trigonal Ti4Pt2N3 (space group P-3m1) by r2SCAN → heat of formation -1.54 eV atom⁻¹
cubic tellurium trioxide (TeO3) (space group Fd-3m) by r2SCAN+rVV10 → theoretical density 4.69 g/cm^3, formation energy ΔEcp relative to the most competing phases 62 meV per atom, cohesive energy of the solid 3.71 eV atom⁻¹; vs experimental value: TeO3 (α): density = 5.07 g/cm³
orthorhombic CuSbN2F6 (space group Pnma) by r2SCAN+rVV10 → theoretical density 3.64 g/cm^3, formation energy ΔEcp relative to the most competing phases 34 meV per atom, cohesive energy of the solid 3.97 eV atom⁻¹
rhombohedral chromium molybdate (Cr2Mo3O12) (space group R-3c) by r2SCAN+U → theoretical density 3.35 g/cm^3, formation energy ΔEcp relative to the most competing phases -20 meV per atom